{"formula": "NiAl", "sg": "Pm-3m, No. 221", "case": "[1-11] step on the (110) surface, one atomic layer in height, derived from (3 2 -1) without reconstruction, steps separated by terraces of width 5.8 Å", "xc": "PBEsol", "remark": "such dipoles came out smaller than the few measured ones", "electric dipole moment of one repeat length of step (positive for work function change ΔΦ < 0) [D]": 0.174}